{"formula": "reaction Ir(EtCp)(cod)* → Ir(EtCp)* + cod* on Ir(111) precovered with 3.7 CO per nm²", "case": "1.61 nm² cell, cod: 1,5-cyclooctadiene", "xc": "rev-vdW-DF2", "remark": "the barrier may be too high, as the path starts above the reactants' lowest state; a lower path, on which other bonds change too, may exist; DFT didn't follow the whole path", "Ir-C bond length in the transition state (breaking bond) [angstrom]": 2.27, "imaginary frequency of the transition state (magnitude, rigid slab) [cm⁻¹]": 157, "net charge on the adsorbate at the saddle point (Bader partitioning) [e]": 0.61, "zero-point vibrational energy correction to the forward reaction barrier [eV]": -0.13}